{"compound": "Ru2CoNi2Si10", "space_group": "R3m", "method": "r2SCAN", "energy of formation [eV/atom]": -0.3}
{"compound": "V6FeGe", "space_group": "Pm-3", "method": "AM05", "energy of formation [eV/atom]": -0.3}
{"compound": "KLaTi2O6", "space_group": "Amm2", "method": "PBEsol", "energy of formation [eV/atom]": -3.2}
{"compound": "ordered Mg0.75Cd0.25Ge0.5Si0.5N2", "space_group": "P1", "method": "PBE", "energy of formation [eV/atom]": -0.8}
{"compound": "Ir3PdGeSi3", "space_group": "Pm", "method": "PBEsol", "energy of formation [eV/atom]": -0.7}
{"compound": "In2Ga5As2Sb5", "space_group": "Cm", "method": "PBE", "remark": "doubtful: it includes the strain energy of another functional's geometry", "energy of formation [eV/atom]": -0.2}
{"compound": "ordered Sn1.5Si0.5Pb3", "space_group": "R3m", "method": "PET-OMAD-S (machine-learned potential)", "energy of formation [eV/atom]": 0.2}
{"compound": "WIrO6", "space_group": "P4/mmm", "method": "LDA", "remark": "doubtful: it includes the strain energy of another functional's geometry", "energy of formation [eV/atom]": -1.6}
{"compound": "CaCdI4", "space_group": "C2/m", "method": "LDA", "remark": "doubtful: it includes the strain energy of another functional's geometry", "energy of formation [eV/atom]": -1.4}
{"compound": "NbHfSTe3", "space_group": "P3m1", "method": "rev-vdW-DF2", "energy of formation [eV/atom]": -0.8}
{"compound": "Au12Sn3Sb", "space_group": "Pmm2", "method": "r2SCAN", "energy of formation [eV/atom]": 0.0}
{"compound": "GaSc2N3", "space_group": "P-3m1", "method": "PBE", "energy of formation [eV/atom]": -1.3}
{"compound": "ordered In0.25Ga0.25Al0.5Sb", "space_group": "P1", "system": "P1 site ordering, fraction of unlike pairs = 54%", "method": "PET-OMat-S (machine-learned potential)", "energy of formation [eV/atom]": -0.1}
{"compound": "TiSTe", "space_group": "P63mc", "method": "PBE", "remark": "doubtful: it includes the strain energy of another functional's geometry", "energy of formation [eV/atom]": -0.9}
{"compound": "FeCo2Pt", "space_group": "Cm", "method": "SevenNet-l3i5 (machine-learned potential)", "energy of formation [eV/atom]": -0.1}
{"compound": "Ca2TiVO6", "space_group": "P4/mmm", "method": "PBE", "remark": "doubtful: it includes the strain energy of another functional's geometry", "energy of formation [eV/atom]": -2.9}
{"compound": "SrSc2TiO6", "space_group": "R32", "method": "LDA", "remark": "doubtful: it includes the strain energy of another functional's geometry", "energy of formation [eV/atom]": -3.5}
{"compound": "PbHgTe2", "space_group": "P4/mmm", "method": "MACE-MPA-0 (machine-learned potential)", "energy of formation [eV/atom]": -0.2}
{"compound": "ZrVSiN", "space_group": "R3m", "method": "WC", "energy of formation [eV/atom]": -1.0}
{"compound": "ordered In0.25Ga0.75Se", "space_group": "P3m1", "method": "RPBE+D3", "remark": "doubtful: it includes the strain energy of another functional's geometry", "energy of formation [eV/atom]": -0.6}
{"compound": "CuBiNF", "space_group": "R3m", "method": "LDA", "energy of formation [eV/atom]": -0.2}
{"compound": "LuNi5", "space_group": "P6/mmm", "method": "MACE-MPA-0 (machine-learned potential)", "energy of formation [eV/atom]": -0.3}
{"compound": "Ga7P4Sb3", "space_group": "Cm", "method": "PBE", "energy of formation [eV/atom]": -0.3}
{"compound": "ordered Ti0.5Hf0.5GeSi", "space_group": "C2", "method": "PET-OMat-S (machine-learned potential)", "energy of formation [eV/atom]": -0.4}